Calculated properties

DFT-r2SCAN predicts that Ca<sub>2</sub>IrO<sub>4</sub> (#142) has a plasma frequency of 2.23 eV, a rms Fermi velocity of 2.84 ×10⁵ m/s, a resistivity times mean free path of 30.7 ×10⁻¹⁶ Ω m², a lowest plasma frequency of 0.24 eV, a highest plasma frequency of 2.72 eV and a resistivity times mean free path along best axis of 20.6 ×10⁻¹⁶ Ω m². r²SCAN+rVV10 predicts that C<sub>6</sub>H<sub>12</sub>O<sub>4</sub>S (#4) has an energy above hull of 159 meV/atom, a cohesive energy of 4.31 eV/atom and a density of 1.67 g/cm³. DFT-r2SCAN predicts that Sc4NiPd2 (R-3m) has an electrons per atom (filled shells, Sc 3d) of 1.8, a band centre from the Fermi level (filled shells, Sc 3d) of -2.07 eV, an electrons per atom (filled shells, Ni 3d) of 8.9, a band centre from the Fermi level (filled shells, Ni 3d) of -2.05 eV, an electrons per atom (filled shells, Pd 4d) of 9.2 and a band centre from the Fermi level (filled shells, Pd 4d) of -4.06 eV. r²SCAN+rVV10 gives Ca(ClO2)2 (Ccce) a bulk modulus of 38 GPa. DFT-r2SCAN gives Na<sub>4</sub>Pd<sub>3</sub>IrO<sub>8</sub> (#12) an electrons per atom (filled shells, Pd 4d) of 8.4, a band centre from the Fermi level (filled shells, Pd 4d) of -3.39 eV, an electrons per atom (filled shells, Ir 5d) of 6.7, a band centre from the Fermi level (filled shells, Ir 5d) of -3.73 eV, an electrons per atom (filled shells, O 2p) of 5.0 and a band centre from the Fermi level (filled shells, O 2p) of -4.38 eV. DFT-r2SCAN predicts that WFeCo<sub>2</sub> (#123) has a wavelength (dip in reflectance) of 440 nm and a reflectance (dip in reflectance) of 61 %. DFT-r2SCAN gives Yb<sub>5</sub>Sn<sub>3</sub> (#140) a volume of 29.5 Å³/atom. DFT-r2SCAN predicts that CaAg(CO<sub>3</sub>)<sub>2</sub> (#15) has an electron mass (at 13° from the normal to the ab plane) of 5.5 m_e, an electron mass (at 13° from a) of 17 m_e and an electron mass (along b) of 46 m_e. DFT-r2SCAN gives ScCo<sub>2</sub>B<sub>4</sub> (#71) an interband ε2 (3 eV) of 14 and an interband ε2 (5 eV) of 8.9. DFT-r2SCAN predicts that CaMg<sub>3</sub>Zn<sub>8</sub> (#156) has a nearest neighbours (Zn–Zn) of 2.57 Å, a nearest neighbours (Mg–Zn) of 3.00 Å and a nearest neighbours (Ca–Zn) of 3.06 Å. r²SCAN+rVV10 predicts that CsAuBr2Cl (I4/mmm) has a quadrupole coupling size (Br) of 416 MHz, a highest NQR line (Br) of 208 MHz, a field gradient Vzz (Cl) of 19.6 ×10²¹ V/m², a field gradient's asymmetry (Cl) of 0.00, a quadrupole coupling size (Cl) of 38.8 MHz and a highest NQR line (Cl) of 19.4 MHz. r²SCAN+rVV10 gives TlPbSeCl (#160) a volume of 30.7 Å³/atom.